With r2SCAN meta-GGA, we obtain for CaYPdPt [Amm2, orthorhombic] a bulk modulus of 79 GPa.